| compound | functional | remark | formation energy w.r.t. CH<sub>4</sub>(g) + H<sub>2</sub>(g) [eV] |
|---|---|---|---|
| CCHCHCHCC/Rh(100) | RPBE//rev-vdW-DF2 | the same calculation in rev-vdW-DF2 missed its lab check | 7.57 |